Computed values

crystal; symmetry; case; method; dNN(Ru) at the dislocation core [angstrom]; Löwdin atomic charge of Ru at the dislocation core [e]; distance from the dislocation core center to the most stable site [angstrom]; excess Voronoi volume of its most stable site in the clean dislocation core [%]
Au; Fm-3m, cubic; Au-site Ru impurity at the 60° dislocation (b = 1/2⟨110⟩), dislocation with b = 1/2⟨110⟩ lying along ⟨110⟩ in the (111) slip plane, defect–image distance 8.7 Å along the line; GGA-PBEsol; 2.73; -0.23; 5.8; -1.2